LiPbBr<sub>3</sub> [#62], gap: HSE06, wavelength: 589, thickness: 500
functional: PBE with spin-orbit coupling, by independent particles and with the shift to HSE06's gap, at 589 nm
refractive index at 589 nm including spin-orbit coupling (for photon energies below the direct gap): 2.43
birefringence Δn at 589 nm for a photon energy below the direct gap with spin-orbit coupling included: 0.082